We ran LAK on r2SCAN geometries on an O atom (bonded to 2 Ga and 1 Zn at 1.86 to 1.95 Å) (the lower in coupling of 2 such) in amorphous gallium zinc oxide with an atomic Ga:Zn ratio of 2:1 (no defects, quench #5) (remark: such values missed their lab check; a learned potential made the glass) and found that its C_Q(¹⁷O) is 5.25 MHz.